First-principles data

Calculations on bcc Mo bicrystal containing interstitial H at an asymmetric Σ75 boundary, (3 -4 0)∥(2 -11 10), misoriented by 52.2° (site ranked 24 of 210 by stability with a machine-learned interatomic potential (1 = most stable), 0.67 solute atoms/nm²) with DFT (PBEsol) (remark: not checked against measurements) yield an E_seg relative to the most stable site in bulk Mo (negative if bound) of -0.67 eV.